With r2SCAN+rVV10, we obtain for a polar o-phase (Pca21) Hf0.5Zr0.5O2 (010) film with 4 layers of metal ions and vacuum on both sides (polar axis c, Hf and Zr in alternate planes, with 2 × (O replaced by 2 F) on each face per 27 Å² cell) (remark: not checked against measurements; it may have no barrier to the lower form; only metastable) an average nearest-neighbour bond length in cation plane 1 starting from the higher-vacuum-level face of 2.086 Å, an average nearest-neighbour bond length in cation plane 2 starting from the higher-vacuum-level face of 2.138 Å, an average nearest-neighbour bond length in cation plane 3 starting from the higher-vacuum-level face of 2.137 Å and an average nearest-neighbour bond length in cation plane 4 starting from the higher-vacuum-level face of 2.104 Å.
With r2SCAN+rVV10, we obtain for a freestanding ZrO2 membrane with (111) faces and 5 cation layers, derived from the monoclinic P21/c polymorph (2×1 cell, bare) (remark: not checked against measurements) a mean cation–anion bond length in cation layer 1 (numbered from the surface, average of the two faces) of 2.115 Å, a mean cation–anion bond length in cation layer 2 (numbered from the surface, average of the two faces) of 2.139 Å and a mean cation–anion bond length in cation layer 3 (numbered from the surface, average of the two faces) of 2.140 Å.